First-principles data

Task: estimate the r2SCAN+U result for LiCrAmF₆ (P2₁/c).
Answer: NV (300 K) 2.1e+21 per cm³ and separation of the two highest valence bands in the VBM spin channel 0.00 eV

Task: estimate the r2SCAN+U result for CaNi₂O₄ (Pbcm).
Answer: NV (300 K) 2.7e+19 per cm³, separation of the two highest valence bands in the VBM spin channel 0.01 eV and separation of the valence-band edges of the two spin channels 0.29 eV

Task: estimate the r2SCAN+rVV10 result for Fr₄AmO₄ (C2/m).
Answer: NV (300 K) 1.7e+20 per cm³, separation of the two highest valence bands in the VBM spin channel 0.79 eV and separation of the valence-band edges of the two spin channels 1.79 eV

Q: What does DFT-r2SCAN give for Na3UPu2S6 (C2/m)?
A: The NV (300 K) is 4.2e+20 per cm³, the separation of the two highest valence bands in the VBM spin channel is 0.01 eV and the separation of the valence-band edges of the two spin channels is 2.51 eV.